DFT results

According to r2SCAN, MoRu (P-6m2) has a density of states within about 0.2 eV of the Fermi level of 0.848 states/eV per atom and a mean Fermi velocity of 5.288 10⁵ m/s.

According to PBE, a substitutional selenium impurity at the bromine site (Se_Br) in PbFCl-type GdOBr (substitution level 1/8) has a net spin moment of the cell of 57 μB and a largest spin moment on one atom of 6.775 μB.

At the r2SCAN level, Y2Al3InN6 (C2/m, No. 12) (remark: doubtful) shows a hole mass (harmonic mean over directions) of 0.550 m_e.

At the MACE-MPA-0 (machine-learned potential) level, BaSrPb2S4O16 (Pm, No. 6) shows a highest zone-centre vibration of the computed cell of 1153 cm⁻¹ and an energy of mixing from BaPbS2O8 and SrPbS2O8 in the Pmc21 structure of 0.193 meV/atom.

At the PET-OMAD-S (machine-learned potential) level, the (11-20) facet of HfSiC2 (R3m, No. 160) (film 6.6 angstroms in thickness) shows a surface energy of 1.57 J/m2.

At the PBE level, the (111) surface of Cr (Im-3m) (9.9 Å film) (remark: doubtful) shows a surface energy of 3.41 J/m2. In experiments on Cr (Im-3m), the mean surface energy is 2.3 J/m² (solid at melting point).

At the PET-OMat-S (machine-learned potential) level, a substitutional carbon impurity at the germanium site (C_Ge) (site 1 of 3) in PbSi4Ge5 (I-4m2, No. 119) (substitution level 1/25) shows a substitution energy of 1.45 eV.

At the PBEsol level, the (11-20) surface of GeSiCSn (R3m) (7.5 Å film) shows a mean distance to the nearest neighbour of 2.052 Å, a distance between the film's outermost nuclei of 6.771 Å and a shortest distance between two atoms of 1.792 Å.